First-principles data

According to r2SCAN, HfTiN2 (space group R-3m) has an enthalpy of formation of -1.89 eV atom⁻¹.